At the rVV10 level, Ag₂MgS₄Sn (No. 111) (-3% biaxial strain parallel to (001)) shows a strain-induced change in total energy of 6.505 meV/atom and a mean biaxial stress (tension positive) of -1.454 GPa.
According to r²SCAN+rVV10, AlB2N3 (Cm) (-2% uniaxial strain along [100]) has a strain-induced change in total energy of 3.049 meV/atom and a uniaxial normal stress (compression negative) of -5.334 GPa.
At the optB88-vdW level, zincblende BP (No. 216) (uniaxial [001] strain of -2.4%, laterally clamped) shows a strain-induced change in total energy of 7.327 meV/atom and a uniaxial normal stress (compression negative) of -8.168 GPa.
According to HSEsol, Ti2GaGe3 (Amm2) (+2.4% biaxial strain in the (001) plane) has a strain-induced change in total energy of 16.85 meV/atom and a mean biaxial stress (tension positive) of 7.048 GPa.
At the vdW-DF2 level, BrCl₂K (No. 166) (shear strain of +4.5% between the [11̄00] and [0001] directions) shows a strain-induced change in total energy of -0.214 meV/atom and a tangential stress of -0.053 GPa.
At the DFT (PBEsol) level, Mg2Hg5S7 (R3m) (+4.5% shear strain between [0001] and [1-100]) shows a strain-induced change in total energy of 2.202 meV/atom and a tangential stress of 0.643 GPa.
According to r2SCAN meta-GGA, CdLiNaO₂ (No. 156) (-1.5% biaxial strain parallel to (112̄0)) has a strain-induced change in total energy of 2.288 meV/atom and a mean biaxial stress (tension positive) of -2.012 GPa.
According to TM, YVO4 (I41/amd) (-3% biaxial strain in the (001) plane) has a strain-induced change in total energy of 21.69 meV/atom and a mean biaxial stress (tension positive) of -8.700 GPa.